Calculated properties

Q: What does r²SCAN+rVV10//rev-vdW-DF2 give for CCH2CH2C* dissociation to CCH2CHC* + H* at the (111) surface of iridium (remark: not checked against measurements)?
A: The reaction energy with each species adsorbed separately is 0.16 eV.

Task: estimate the rev-vdW-DF2 result for the reaction Al(Me-amd)(CH3)* → Al(Me-amd)* + CH3* on Al/Ir-terminated IrAl(110) (Me-amd: N,N'-dimethylacetamidinate) (remark: this method missed its lab check).
Answer: reaction barrier measured from the adsorbed reactant 0.46 eV

Task: estimate the rev-vdW-DF2 result for the reaction TiCpCl3* + H* → TiCl3* + CpH* on N/Ti-terminated TiN(100) (remark: this method puts whole depositions too far uphill).
Answer: reaction energy with each species adsorbed separately -0.16 eV

Q: What does DD-PBE0 on HSE06 geometries give for the carbon-fluorine pair (C_O–F_i) in α-quartz SiO2 (charge 0, spin 1/2, about C1 symmetry, nucleus: C with 1 F at 1.36 Å and 2 Si at 1.82 Å, part of the defect and with the most spin)?
A: The A_iso(¹³C) is 87.4 MHz, the ¹³C anisotropic hyperfine parameter b (A∥ = a + 2b) is 75.4 MHz and the ∫(ρ↑ − ρ↓) dV over the atom's Voronoi cell is 0.791 electrons.

Q: What does transition-state theory on optB88-vdW//r²SCAN+rVV10 give for (cyclopentadienyl)tris(dimethylamido)zirconium adsorbed on a full inhibitor layer of aniline (bound by aniline → C6H6N* + ½ H2; 2.0 per nm²), less one molecule per cell, on clean W(110) surface (1.48 nm² surface unit cell) (remark: not checked against measurements; with estimated vibrations)?
A: The Arrhenius activation energy of molecular desorption at 250 °C is 1.44 eV, the base-10 logarithm of the rate constant for desorption of the intact molecule in s⁻¹ at 150 °C is 7.0, the base-10 logarithm of the rate constant for desorption of the intact molecule in s⁻¹ at 250 °C is 10.3 and the base-10 logarithm of the rate constant for desorption of the intact molecule in s⁻¹ at 350 °C is 12.5.

Task: estimate the LAK + defect scattering theory result for off-center C on Ta's site in Ta [Im-3m, cubic].
Answer: Δρ_0/c in the dilute limit 10.1 μΩ cm per at.%

Q: What does LAK on r²SCAN geometries give for an In atom (with a share of the trapped electrons; neighbours O at 2.14 and 2.20 Å; nearest metal Zn at 2.62 Å; 3.81 Å from the defect) at an O vacancy holding one H (charge -1; as H on metal; the missing O was bonded to 1 Ga and 2 Zn; nearest metals Ga at 1.9 Å, Zn at 2.0 Å, Zn at 2.5 Å, Zn at 3.5 Å and Zn at 3.6 Å) in amorphous In-Ga-Zn-O (In:Ga:Zn = 1:1:4) (remark: such values missed their lab check, which had only other elements; a learned potential made the glass; metals trap two of the electrons, and in HSE06 such forms are almost never as stable as charge +1; includes a lasting rearrangement of the glass)?
A: The quadrupole coupling constant C_Q of ¹¹⁵In is 467 MHz and the quadrupolar asymmetry is 0.78.

Q: What does HSE06 on r²SCAN+rVV10 geometries give for a free-standing (001) film of 6 cation layers cut from polar orthorhombic (Pca21) Hf0.5Zr0.5O2 (polar axis c, Hf and Zr in alternate planes, with 2 × (O replaced by 2 F) on each face per 26 Å² cell, faces named by its polarization as cut) (remark: not checked against measurements; the film left that phase as it relaxed, and what it became depends on the search; rough, as the bare film leaves this phase)?
A: The E_sub per substitution of 2 F for one O on the pristine slab, using HF and producing H2O (negative when energetically favoured) is -2.443 eV.

Task: estimate the ωB97M-V//ωB97X-D3(BJ) result for the gas-phase dissociation AlH2(OSiMe3)⁺ → AlH(OSiMe3) + H⁺ (remark: not checked against measurements).
Answer: 0 K dissociation energy 7.96 eV

Q: What does HSE06 on r²SCAN geometries give for Sn-doped InP (F-43m, 7.3×10²⁰ cm⁻³, 3.7% of In sites substituted) (periodically repeated neutral impurity, at the pure host's r2SCAN+rVV10 lattice constants, SOC not included) (remark: not checked against measurements)?
A: The rigid-band Fermi level above the CBM of the pristine host at the same electron density is 1.006 eV and the DOS at the Fermi level in the rigid-band approximation (undoped host, same electron density) is 4.7e+21 per eV per cm³.

Task: estimate the detailed balance with unit sticking on optB88-vdW//rev-vdW-DF2 result for adsorbed C2H2 on silicon-terminated MoSi2(10-11) (hexagonal polymorph) (remark: the same calculation in rev-vdW-DF2 missed its lab check on binding energies).
Answer: log10 of the desorption rate constant in s⁻¹ at 200 °C -10.2, log10 of the desorption rate constant in s⁻¹ at 300 °C -5.4 and log10 of the desorption rate constant in s⁻¹ at 400 °C -2.0

Q: What does HSE06 on r²SCAN geometries give for a Zn atom (neighbours O at 1.86, 1.87 and 1.99 Å; nearest metal In at 2.70 Å; 2.47 Å from the defect) at an O vacancy holding one H (charge 0; as H on metal; the missing O was bonded to 1 In, 1 Ga and 2 Zn; nearest metals Ga at 1.8 Å, Zn at 2.3 Å, In at 2.5 Å, Zn at 2.5 Å and Ga at 3.4 Å) in amorphous In-Ga-Zn-O (In:Ga:Zn = 1:1:2) (remark: not checked against measurements; a learned potential made the glass; the isotropic part lacks core polarization; this form is never the stable one in HSE06)?
A: The ⁶⁷Zn isotropic hf coupling is 9.7 MHz, the smallest-magnitude principal value of the ⁶⁷Zn hyperfine tensor is -0.9 MHz, the intermediate-magnitude principal value of the ⁶⁷Zn hyperfine tensor is 8.4 MHz and the largest-magnitude principal value of the ⁶⁷Zn hyperfine tensor is 21.6 MHz.

Task: estimate the r²SCAN+rVV10 result for gadolinium- and scandium-doped Pca2_1 Hf0.5Zr0.5O2 with the two dopants on 6.25% and 6.25% of the cation sites respectively and 3.12% of the O sites vacant for charge compensation (unstressed, one Hf14Zr14Gd2Sc2O62 SQS, uniform polarization inversion, SA-type oxygen displacement across the cation planes, Pbcm structure on the path) (remark: this method missed its lab check; the polar phase is strongly distorted; real films switch at far lower fields).
Answer: E_c,int from the path's maximum slope, forward direction 19.1 MV/cm and ideal coercive field from the steepest point of the switching energy profile, backward 23.1 MV/cm

Q: What does DFT (r2SCAN) give for cleavage on the (110) plane of NiSi2 [Fm-3m, cubic] (fluorite phase, cleavage across a 1.90 Å interlayer gap, exposing nickel and silicon on each face)?
A: The rigid decohesion energy at an opening of 0.15 Å is 0.122 J/m^2, the rigid decohesion energy at an opening of 0.3 Å is 0.412 J/m^2, the rigid decohesion energy at an opening of 0.45 Å is 0.764 J/m^2, the rigid decohesion energy at an opening of 0.6 Å is 1.114 J/m^2, the rigid decohesion energy at an opening of 0.8 Å is 1.515 J/m^2 and the rigid decohesion energy at an opening of 1.05 Å is 1.893 J/m^2.

Task: estimate the DD-PBE0 result for interstitial F in amorphous In-Ga-Zn oxide (In:Ga:Zn = 4:1:1) (at a site where it rests at charge -1 as a fluoride ion, with F bonded to In at 2.08 Å, In at 2.15 Å, In at 2.26 Å, Fermi level at the conduction band minimum, against ½F2) (remark: a learned potential made the glass; not checked against measurements; one site in one model).
Answer: E_f (q = -1) -3.05 eV

Q: What does rev-vdW-DF2 give for the reaction Al(hfac)(CH3)* → Al(CH3)* + hfac* on Cu(111) (hfac: hexafluoroacetylacetonate) (remark: this method puts whole depositions too far uphill)?
A: The reaction energy with each species adsorbed separately is 1.68 eV.

Q: What does DFT (LDA) give for Mg-Zr co-doped wurtzite AlN with 25% Mg and 25% Zr on the cation sites (no applied stress, one quasirandom Al24Mg12Zr12N48 supercell, single-domain homogeneous reversal by way of the h-BN-type structure) (remark: the same calculation in r2SCAN+rVV10 missed its lab check; real films switch at far lower fields)?
A: The E_c,int from the path's maximum slope, forward direction is 4.3 MV/cm and the ideal coercive field from the steepest point of the switching energy profile, backward is 5.0 MV/cm.

Task: estimate the HSE06 on r²SCAN+rVV10 geometries result for antipolar orthorhombic (Pbca) HfO2 with Sn on 6.25% of the cation sites and uncompensated vacancies on 1.56% of the O sites (stress-free, one quasi-random Hf30Sn2O63 cell) (remark: not checked against measurements).
Answer: HOMO offset relative to the polar orthorhombic Pca2_1 phase, with levels aligned at the anions 0.05 eV and CBO with respect to the polar Pca21 phase, aligned at the anions -0.05 eV

Q: What does transition-state theory on r²SCAN+rVV10 give for the reaction HfCl4 → HfCl3* + Cl* at a full inhibitor layer of butanethiol (bound by BuSH → C4H9S* + ½ H2; 5.4 per nm²), less one molecule per cell, on clean Pt(111) surface (surface cell area 1.67 nm², p = 10 Pa) (remark: not checked against measurements; from a constrained structure, not a true saddle; the inhibitors move aside, over an unknown barrier; the product can fall back, so it assumes a further step that takes 1 s; the top may be a constrained point on the way into the layer; with estimated vibrations)?
A: The common logarithm of the net per-site reaction rate in s⁻¹ at 150 °C, competition from other reactions ignored is -2.7, the common logarithm of the net per-site reaction rate in s⁻¹ at 250 °C, competition from other reactions ignored is -4.5 and the common logarithm of the net per-site reaction rate in s⁻¹ at 350 °C, competition from other reactions ignored is -5.8.

Task: estimate the HSE06 on r²SCAN geometries result for an O atom (neighbours In at 2.10 Å (which has 5 O), In at 2.21 Å (6 O), In at 2.21 Å (6 O); 2.48 Å from the defect) at an O vacancy (charge +2; the missing O was bonded to 3 In; nearest metals In at 2.5 Å, In at 2.7 Å, In at 2.8 Å, In at 2.9 Å and In at 3.6 Å) in amorphous In2O3 (remark: such values missed their lab check; a learned potential made the glass).
Answer: ¹⁷O C_Q 3.62 MHz and quadrupolar asymmetry 0.32

Q: What does r²SCAN-D4/SMD//B3LYP-D4 give for the aqueous Si(SiH3)2(OH)-SiH3 + H2O reaction assisted by H3PO4 (Si–Si cleavage in a cluster model of silicon) (3 extra explicit H2O, [etchant] = 1 M, direct route, no adduct) (remark: this method missed its lab check; the change with temperature is unreliable)?
A: The base-10 logarithm of the per-bond Eyring rate in s⁻¹ at 80 °C and an etchant concentration of 1 mol L⁻¹ is -6.4 and the base-10 logarithm of the per-bond Eyring rate in s⁻¹ at 160 °C and an etchant concentration of 1 mol L⁻¹ is -4.8.

Task: estimate the PW6B95-D3(BJ)//ωB97X-D3(BJ) result for the product complex of the gas-phase ligand exchange MoO2I2 + Zn(C2H5)2 → MoO2(C2H5)I + Zn(C2H5)I (singlet) (remark: not checked against measurements).
Answer: H(298 K) − ΣH(free reactants, 298 K) -103.7 kJ/mol

Q: What does DFT (LDA) give for monoclinic (P21/c) HfO2 with Cd on 3.12% of the cation sites and compensating vacancies on 1.56% of the O sites (stress-free, one quasi-random Hf31CdO63 cell) (remark: not checked against measurements)?
A: The shortest axis of the pseudocubic unit cell is 5.057 angstrom, the second-longest pseudocubic lattice parameter is 5.143 angstrom and the longest pseudocubic lattice constant is 5.227 angstrom.

Task: estimate the LAK on r²SCAN geometries result for an In atom (bonded to 5 O at 2.05 to 2.24 Å) in amorphous InGaZnO4 (pristine structure from quench run 1) (remark: such values missed their lab check, which had only other elements; a learned potential made the glass).
Answer: quadrupole coupling constant C_Q of ¹¹⁵In 248 MHz